Task: estimate the G0W0@ωB97X-D3(BJ)//ωB97X-D3(BJ) result for gaseous Sc(MeCp)2 (name: bis(methylcyclopentadienyl)scandium) (remark: not checked against measurements).
Answer: ionization energy of occupied level 13, counted from the highest, degenerate levels grouped 16.4 eV, ionization energy of occupied level 14, counted from the highest, degenerate levels grouped 17.3 eV, ionization energy of occupied level 15, counted from the highest, degenerate levels grouped 17.7 eV, ionization energy of occupied level 16, counted from the highest, degenerate levels grouped 21.1 eV, ionization energy of occupied level 17, counted from the highest, degenerate levels grouped 22.0 eV and ionization energy of occupied level 18, counted from the highest, degenerate levels grouped 23.6 eV

Task: estimate the G0W0@ωB97X-D3(BJ)//ωB97X-D3(BJ) result for gaseous WFCl5 (name: pentachlorofluorotungsten) (remark: not checked against measurements).
Answer: ionization energy of occupied level 13, counted from the highest, degenerate levels grouped 25.4 eV, ionization energy of occupied level 14, counted from the highest, degenerate levels grouped 26.1 eV and ionization energy of occupied level 15, counted from the highest, degenerate levels grouped 36.6 eV

Q: What does G0W0@ωB97X-D3(BJ)//ωB97X-D3(BJ) give for gaseous PH(NEt2)2 (name: bis(diethylamino)phosphine)?
A: The ionization energy of occupied level 13, counted from the highest, degenerate levels grouped is 14.8 eV, the ionization energy of occupied level 14, counted from the highest, degenerate levels grouped is 15.6 eV, the ionization energy of occupied level 15, counted from the highest, degenerate levels grouped is 16.1 eV, the ionization energy of occupied level 16, counted from the highest, degenerate levels grouped is 16.6 eV, the ionization energy of occupied level 17, counted from the highest, degenerate levels grouped is 18.1 eV and the ionization energy of occupied level 18, counted from the highest, degenerate levels grouped is 19.1 eV.

Q: What does G0W0@ωB97X-D3(BJ)//ωB97X-D3(BJ) give for gaseous SiF2(NHtBu) (name: (tert-butylamido)difluorosilicon) (remark: not checked against measurements)?
A: The ionization energy of occupied level 13, counted from the highest, degenerate levels grouped is 15.5 eV, the ionization energy of occupied level 14, counted from the highest, degenerate levels grouped is 15.8 eV, the ionization energy of occupied level 15, counted from the highest, degenerate levels grouped is 15.9 eV, the ionization energy of occupied level 16, counted from the highest, degenerate levels grouped is 16.2 eV, the ionization energy of occupied level 17, counted from the highest, degenerate levels grouped is 16.6 eV and the ionization energy of occupied level 18, counted from the highest, degenerate levels grouped is 16.6 eV.

Task: estimate the G0W0@ωB97X-D3(BJ)//ωB97X-D3(BJ) result for gaseous IrHF3 (name: trifluorohydridoiridium) (remark: not checked against measurements).
Answer: ionization energy of occupied level 13, counted from the highest, degenerate levels grouped 17.1 eV, ionization energy of occupied level 14, counted from the highest, degenerate levels grouped 17.5 eV, ionization energy of occupied level 15, counted from the highest, degenerate levels grouped 17.9 eV and ionization energy of occupied level 16, counted from the highest, degenerate levels grouped 36.4 eV

Task: estimate the G0W0@ωB97X-D3(BJ)//ωB97X-D3(BJ) result for gaseous ReF4 (name: rhenium tetrafluoride) (remark: not checked against measurements).
Answer: ionization energy of occupied level 13, counted from the highest, degenerate levels grouped 36.7 eV and ionization energy of occupied level 14, counted from the highest, degenerate levels grouped 37.4 eV

Q: What does G0W0@ωB97X-D3(BJ)//ωB97X-D3(BJ) give for gaseous Co(allyl)(CO)3 (name: (allyl)tricarbonylcobalt) (remark: not checked against measurements)?
A: The ionization energy of occupied level 13, counted from the highest, degenerate levels grouped is 16.3 eV, the ionization energy of occupied level 14, counted from the highest, degenerate levels grouped is 16.7 eV, the ionization energy of occupied level 15, counted from the highest, degenerate levels grouped is 18.8 eV, the ionization energy of occupied level 16, counted from the highest, degenerate levels grouped is 19.0 eV, the ionization energy of occupied level 17, counted from the highest, degenerate levels grouped is 19.2 eV and the ionization energy of occupied level 18, counted from the highest, degenerate levels grouped is 21.9 eV.

Task: estimate the G0W0@ωB97X-D3(BJ)//ωB97X-D3(BJ) result for gaseous RhF2Cl (name: chlorodifluororhodium) (remark: not checked against measurements).
Answer: ionization energy of occupied level 13, counted from the highest, degenerate levels grouped 14.8 eV, ionization energy of occupied level 14, counted from the highest, degenerate levels grouped 15.3 eV, ionization energy of occupied level 15, counted from the highest, degenerate levels grouped 15.6 eV, ionization energy of occupied level 16, counted from the highest, degenerate levels grouped 15.6 eV, ionization energy of occupied level 17, counted from the highest, degenerate levels grouped 16.0 eV and ionization energy of occupied level 18, counted from the highest, degenerate levels grouped 16.9 eV

Task: estimate the G0W0@ωB97X-D3(BJ)//ωB97X-D3(BJ) result for gaseous WO(NMe2) (name: (dimethylamido)oxotungsten) (remark: not checked against measurements).
Answer: ionization energy of occupied level 13, counted from the highest, degenerate levels grouped 14.6 eV, ionization energy of occupied level 14, counted from the highest, degenerate levels grouped 15.9 eV, ionization energy of occupied level 15, counted from the highest, degenerate levels grouped 16.2 eV, ionization energy of occupied level 16, counted from the highest, degenerate levels grouped 16.7 eV, ionization energy of occupied level 17, counted from the highest, degenerate levels grouped 20.8 eV and ionization energy of occupied level 18, counted from the highest, degenerate levels grouped 23.7 eV

Task: estimate the G0W0@ωB97X-D3(BJ)//ωB97X-D3(BJ) result for gaseous BCl(NMe2) (name: chloro(dimethylamido)boron) (remark: not checked against measurements).
Answer: ionization energy of occupied level 13, counted from the highest, degenerate levels grouped 21.7 eV, ionization energy of occupied level 14, counted from the highest, degenerate levels grouped 23.6 eV, ionization energy of occupied level 15, counted from the highest, degenerate levels grouped 25.3 eV and ionization energy of occupied level 16, counted from the highest, degenerate levels grouped 28.7 eV

Q: What does G0W0@ωB97X-D3(BJ)//ωB97X-D3(BJ) give for gaseous HfCl3(OAc) (name: (acetato)trichlorohafnium) (remark: not checked against measurements)?
A: The ionization energy of occupied level 13, counted from the highest, degenerate levels grouped is 17.3 eV, the ionization energy of occupied level 14, counted from the highest, degenerate levels grouped is 17.5 eV, the ionization energy of occupied level 15, counted from the highest, degenerate levels grouped is 17.8 eV, the ionization energy of occupied level 16, counted from the highest, degenerate levels grouped is 19.6 eV, the ionization energy of occupied level 17, counted from the highest, degenerate levels grouped is 24.4 eV and the ionization energy of occupied level 18, counted from the highest, degenerate levels grouped is 24.6 eV.

Task: estimate the G0W0@ωB97X-D3(BJ)//ωB97X-D3(BJ) result for gaseous GeCl3(NEt2) (name: trichloro(diethylamino)germane).
Answer: ionization energy of occupied level 13, counted from the highest, degenerate levels grouped 16.5 eV, ionization energy of occupied level 14, counted from the highest, degenerate levels grouped 16.6 eV, ionization energy of occupied level 15, counted from the highest, degenerate levels grouped 18.1 eV and ionization energy of occupied level 16, counted from the highest, degenerate levels grouped 19.6 eV